Simulation summary

Au2NiTlO6 (C2/c)
functional: r2SCAN+U
other spins edge below the valence band top: 0.05 eV
other spins edge above the conduction band bottom: 1.01 eV

PdMn2Cs4F12 (I4_1/amd)
functional: HSE
theoretical band gap: 3.57 eV

A15 W3Si (Pm-3n)
functional: r²SCAN
bulk modulus: 298 GPa

CuMg3Y (I4mm)
functional: r²SCAN
permittivity at 633 nm (ε1): -6.1
permittivity at 633 nm (ε2): 15